First-principles data

When Hf<sub>0.5</sub>Zr<sub>0.5</sub>O<sub>2</sub> (polar orthorhombic, No. 29) doped with Y and Ta on 6.25% and 6.25% of the cation sites respectively ((001) layer under equibiaxial strain of 0%, one Hf<sub>14</sub>Zr<sub>14</sub>Y<sub>2</sub>Ta<sub>2</sub>O<sub>64</sub> special quasi-random cell, domain-wall-free polarization reversal through the tetragonal phase) is calculated with HSE06 on r2SCAN+rVV10 geometries, the calculated E<sub>g</sub> (at the transition state) is 5.49 eV.